Simulation summary

NbIn (P21/m) / DFT-r2SCAN / formation energy -0.04 eV/atom
ZrAs2 (#62) / DFT-r2SCAN / N_4d(EF) of Zr in states/(eV·Zr atom) 0.18 / N_4s(EF) of As in states/(eV·As atom) 0.011 / N_4p(EF) of As in states/(eV·As atom) 0.069
Ti2Y2KO5S2 (#123) / DFT-r2SCAN / lightness (L*) 40 / a* value -2 / CIE 1976 b* coordinate -6 / chroma in the CIE L*a*b* colour space 6
YbKSiS4 (#4) / DFT-r2SCAN / dNN(Si–S) 2.10 angstrom / dNN(Yb–S) 2.75 angstrom / dNN(K–S) 3.22 angstrom